formula  system  functional  remark  result
Si–N scission of a water-solvated silicon nitride cluster (SiF3-N(SiH3)2) by HF in combination with the H3O⁺ cation  associative reaction path, 1 M etchant as a preformed complex, 3 added explicit waters  r²SCAN-D4/SMD//B3LYP-D4  this method missed its lab check; ωB97M-V's Si-N barriers are far below those from measured etch rates  Gibbs energy barrier at 25 °C (largest rise from the reactants or any minimum reached first) 47.1 kJ/mol; log10 of the Eyring rate per bond in s⁻¹ (25 °C, 1 mol/L of preassociated etchant) 4.5
aqueous-phase scission of the yttrium–oxygen bond in YF2(H2O)-OY(OH)2(H2O) (a molecular model for Y2O3) by the HF2⁻ ion  with 3 more explicit water molecules and 1 mol dm⁻³ etchant, entering group attaches to the metal first, not the most favourable route found  ωB97M-V/C-PCM//B3LYP-D4  this method missed its lab check; the metal has fewer neighbors than in many solids, so may react far more easily than its film; the metal may hold too few waters; ωB97M-V's barriers on metals are below measured ones; forms with a further bridge, which can be much lower, were left out  Gibbs energy barrier at 25 °C (largest rise from the reactants or any minimum reached first) 66.6 kJ/mol
HF2⁻-induced Si–Si cleavage of Si(SiH3)2(OH)-SiH3 in water (cluster model for Si)  1 further explicit water, etchant at 1 mol/L, associative path  LC-ωPBE-D3(BJ)/SMD//B3LYP-D4  this method missed its lab check; rough, as its top isn't a saddle; with so few waters the separated reactants lie too high, so the etchant seems too reactive  Gibbs energy barrier at 25 °C (largest rise from the reactants or any minimum reached first) 98.9 kJ/mol; log10 of the Eyring rate per bond in s⁻¹ (25 °C, 1 mol/L of etchant) -4.5
H3O⁺-promoted hydrolysis of the Si–N bond of the Si3N4 model cluster SiF3-NHSiH3 in water  extra explicit waters: 3, etchant: 1 M, mechanism: associative  DLPNO-CCSD(T)/CBS//B3LYP-D4 plus ωB97M-V/SMD solvation  this method missed its lab check; probably too high, as the hydronium must stay beside the bond; ωB97M-V's Si-N barriers are far below those from measured etch rates  Gibbs energy barrier at 25 °C (largest rise from the reactants or any minimum reached first) 62.2 kJ/mol; log10 of the Eyring rate per bond in s⁻¹ (25 °C, 1 mol/L of etchant) 1.9
the aqueous cleavage of the Si-N bond of Si(NHSiH3)2(OH)-NHSiH3 (a cluster model of silicon nitride) by F⁻  3 further explicit waters, etchant at 1 mol/L, associative path  DLPNO-CCSD(T)/CBS//B3LYP-D4 plus ωB97M-V/SMD solvation  this method missed its lab check; ωB97M-V's Si-N barriers are far below those from measured etch rates  Gibbs energy barrier at 25 °C (largest rise from the reactants or any minimum reached first) 71.2 kJ/mol; log10 of the Eyring rate per bond in s⁻¹ (25 °C, 1 mol/L of etchant) 0.3
the aqueous cleavage of the B-O bond of B(OH)2-OSi(OH)3 (a cluster model of borosilicate glass) by water  3 further explicit waters, in pure water, associative path  PBE0-D3(BJ)/SMD//B3LYP-D4  this method missed its lab check  Gibbs energy barrier at 25 °C (largest rise from the reactants or any minimum reached first) 47.1 kJ/mol; log10 of the Eyring rate per bond in s⁻¹ (25 °C, in pure water) 4.5
aqueous oxidation of the Ge-Ge bond of GeH2(GeH3)-GeH3 (a cluster model of germanium) by H2O2 with HCl  concerted oxidation pathway, 3 extra explicit waters, 1 mol L⁻¹ pre-associated etchant  PBE0-D3(BJ)/SMD//B3LYP-D4  this method missed its lab check; ωB97M-V's barriers for Ge and SiGe are far above those from measured etch rates  Gibbs energy barrier at 25 °C (largest rise from the reactants or any minimum reached first) 137.6 kJ/mol; log10 of the Eyring rate per bond in s⁻¹ (25 °C, 1 mol/L of preassociated etchant) -11.3
HF2⁻-mediated Si–Si scission of Si(SiH3)(SnH3)(OH)-SiH3 (a cluster representing SiGeSn) in aqueous medium  3 additional explicit waters, etchant concentration 1 mol/L, associative mechanism, alternative to the lowest-energy path located  r²SCAN-D4/SMD//B3LYP-D4  this method missed its lab check; rough, as a constrained structure stands in for a saddle  Gibbs energy barrier at 25 °C (largest rise from the reactants or any minimum reached first) 89.8 kJ/mol
Si-C bond breaking by acid hydrolysis (H3O⁺, aqueous) in the Si(OH)3-CH3 cluster model of a low-dielectric-constant organosilicate  microsolvated by 3 additional H2O, c(etchant) = 1 mol/L, dissociative path  ωB97M-V/SMD//B3LYP-D4  this method missed its lab check; probably too high, as the hydronium must stay beside the bond  Gibbs energy barrier at 25 °C (largest rise from the reactants or any minimum reached first) 177.1 kJ/mol; log10 of the Eyring rate per bond in s⁻¹ (25 °C, 1 mol/L of etchant) -18.2; log10 of the second-order Eyring rate constant per bond in L mol⁻¹ s⁻¹ (25 °C, dilute limit) -18.2
the aqueous cleavage of the Si-O bond of Si(OH)F2-OSiH3 (a cluster model of SiO2) by F⁻  3 further explicit waters, etchant at 1 mol/L, associative path  ωB97M-V/SMD//B3LYP-D4  this method missed its lab check  Gibbs energy barrier at 25 °C (largest rise from the reactants or any minimum reached first) 69.1 kJ/mol; log10 of the Eyring rate per bond in s⁻¹ (25 °C, 1 mol/L of etchant) 0.7; log10 of the second-order Eyring rate constant per bond in L mol⁻¹ s⁻¹ (25 °C, dilute limit) 3.4
the aqueous cleavage of the Si-Si bond of Si(SiH3)2(OH)-SiH3 (a cluster model of silicon) by HF  1 further explicit water, etchant at 1 mol/L, associative path  ωB97M-V/SMD//B3LYP-D4  this method missed its lab check; a lower path may exist  Gibbs energy barrier at 25 °C (largest rise from the reactants or any minimum reached first) 137.1 kJ/mol; log10 of the Eyring rate per bond in s⁻¹ (25 °C, 1 mol/L of etchant) -11.2; log10 of the second-order Eyring rate constant per bond in L mol⁻¹ s⁻¹ (25 °C, dilute limit) -11.2
the aqueous cleavage of the Si-O bond of Si(OSiH3)2F-OSiH3 (a cluster model of SiO2) by water (helped by H3PO4)  3 further explicit waters, etchant at 1 mol/L, associative path  PBE0-D3(BJ)/SMD//B3LYP-D4  this method missed its lab check  Gibbs energy barrier at 25 °C (largest rise from the reactants or any minimum reached first) 63.6 kJ/mol; log10 of the Eyring rate per bond in s⁻¹ (25 °C, 1 mol/L of etchant) 1.7
Si–N bond-breaking reaction between HF and Si(NH2)2(OH)-NH2 (silicon nitride in the cluster approximation) under aqueous conditions  extra explicit waters: 3, etchant: 1 M, mechanism: associative  PBE0-D3(BJ)/SMD//B3LYP-D4  this method missed its lab check; ωB97M-V's Si-N barriers are far below those from measured etch rates  Gibbs energy barrier at 25 °C (largest rise from the reactants or any minimum reached first) 29.0 kJ/mol; log10 of the Eyring rate per bond in s⁻¹ (25 °C, 1 mol/L of etchant) 7.7
the aqueous cleavage of the Si-O bond of Si(OH)3-OSiH3 (a cluster model of SiO2) by water  3 further explicit waters, in pure water, associative path  DLPNO-CCSD(T)/CBS//B3LYP-D4 plus ωB97M-V/SMD solvation  this method missed its lab check  Gibbs energy barrier at 25 °C (largest rise from the reactants or any minimum reached first) 95.3 kJ/mol; log10 of the Eyring rate per bond in s⁻¹ (25 °C, in pure water) -3.9
hydrolytic cleavage of the silicon–oxygen bond of the SiO2 model compound Si(OH)3-OSi(OH)3 by H3O⁺ in aqueous acid  1 further explicit water, etchant at 1 mol/L, associative path  r²SCAN-D4/SMD//B3LYP-D4  this method missed its lab check; with so few waters the separated reactants lie too high, so the etchant seems too reactive  Gibbs energy barrier at 25 °C (largest rise from the reactants or any minimum reached first) 84.3 kJ/mol; log10 of the Eyring rate per bond in s⁻¹ (25 °C, 1 mol/L of etchant) -2.0
scission by aqueous HF2⁻ of the Ta–N bond in a TaO(OH)2-NHTaO(OH)2 cluster modeling the oxidized surface of tantalum nitride  microsolvated by 3 extra waters, 1 mol/L etchant, metal binds the entering ligand first  ωB97M-V/C-PCM//B3LYP-D4  this method missed its lab check; the metal has fewer neighbors than in many solids, so may react far more easily than its film; the metal may hold too few waters; ωB97M-V's barriers on metals are below measured ones; forms with a further bridge, which can be much lower, were left out  Gibbs energy barrier at 25 °C (largest rise from the reactants or any minimum reached first) 57.8 kJ/mol; log10 of the Eyring rate per bond in s⁻¹ (25 °C, 1 mol/L of etchant) 2.7